Zn₂TiWO₆ (R3) was studied in r²SCAN+U, where its formation energy equals -2.21 eV per atom.
Ca₅Zn₂Sn (I4/mcm) was studied in r2SCAN, where its formation energy equals -0.41 eV per atom.
Within r2SCAN, CaMg₃Ag₄ (P4/mmm) is found to have a formation energy of -0.19 eV per atom.
Within r2SCAN, MgIrPdZn (Pmmm) is found to have a formation energy of -0.50 eV per atom.
Within r²SCAN+U, GaUF₆ (Fm3̄m) is found to have a formation energy of -3.20 eV per atom.
TlGdW₂O₈ (P3̄m1) was studied in r2SCAN, where its formation energy equals -2.50 eV per atom.
CaLa₂Te₂ (P4/mbm) was studied in r²SCAN+rVV10, where its formation energy equals -1.41 eV per atom.
ZrRhSn (P6̄2c) was studied in r2SCAN, where its formation energy equals -0.84 eV per atom.
NiMn2O6 (P-31m) was studied in r²SCAN+U, where its formation energy equals -1.39 eV per atom.
Ca2Ir2InSn3 (Cm) was studied in r2SCAN, where its formation energy equals -0.62 eV per atom.
Within r2SCAN, Sc₃Mo₄ (I4/mmm) is found to have a formation energy of 0.04 eV per atom.
Tl₃Mn₂HfTe₆ (C2/m) was studied in r²SCAN+rVV10, where its formation energy equals -0.56 eV per atom.
Y₆CS₅ (C2/m) was studied in r2SCAN, where its formation energy equals -2.06 eV per atom.
C12H8Br2CuN2O5 (P-1) was studied in r²SCAN+rVV10, where its formation energy equals -0.32 eV per atom.
Within r2SCAN, TiTa3Mo2 (P4/mmm) is found to have a formation energy of -0.10 eV per atom.
AgPdIrO₆ (P3̄1c) was studied in r2SCAN, where its formation energy equals -0.46 eV per atom.